[DFT-r2SCAN] Ag2MnS4Sn in I-42m: volume = 20.4 Å³ per atom
[DFT-PBEsol] Zn2Ga3AlO8 in R-3m, +3% biaxial strain in the (0001) plane, other dimensions held (remark: without LO-TO splitting): highest-frequency Γ mode without LO–TO splitting = 644 cm^-1
[PET-OMat-S (machine-learned potential)] As2In5P2Sb in I-4m2: formation energy from the elements = -0.18 eV atom⁻¹
[DFT-r2SCAN] OTi4 in Pm-3m: volume = 14.3 Å³ per atom
[WC] PdSi2Zr2 in C2/m: electronic density of states near the Fermi level (within about 0.4 eV) = 0.615 states/eV per atom
[DFT-r2SCAN] SnGe4Se6 in C2/m: volume = 24.6 Å³ per atom
[PBEsol+DMFT] Mn4Al3Si in P4/mmm, +2.25% biaxial strain in the (001) plane: maximum dynamically screened moment of a d shell in the paramagnetic state = 2.069 Bohr magnetons, largest instantaneous d-electron local moment = 2.623 Bohr magnetons
[DFT-HSE06] AlAsIn4P4 in I-4m2: formation energy from the elements = -0.40 eV atom⁻¹
[DFT-HSE06] Cu2STe2 in C2/m, +3% biaxial strain in (001), no Poisson relaxation: electronic density of states near the Fermi level (within about 0.2 eV) = 0.273 states/eV per atom, ΔE vs. the undeformed cell = 13.03 meV per atom, average in-plane stress (σ_xx + σ_yy)/2 (tensile > 0) = 2.567 GPa
[DFT-PBEsol] rhombohedral potassium metaniobate, biaxially strained by +2% in the (11-20) plane: lowest zone-centre optic mode frequency (negative when imaginary) = 155.5 cm^-1, mean electronic dielectric constant ε_∞ = 5.264, zero-frequency electronic refractive index (directional average) = 2.294 [observed: unstrained KNbO3 (Amm2): electronic permittivity 4.69, refractive index 2.3]
[DFT-r2SCAN] BGa2InP4 in R3m: volume = 19.4 Å³ per atom
[DFT-r2SCAN] Li2Rb2SeTe in Imma, ε_[001] = +2%, uniaxial: lattice constant a = 6.742 Å, b-axis lattice constant = 6.778 Å, c-axis length = 15.77 Å, ρ = 3.606 g/cm^3, avg. NN distance r_NN = 3.000 Å, minimum distance from Te to its nearest neighbors = 2.900 Å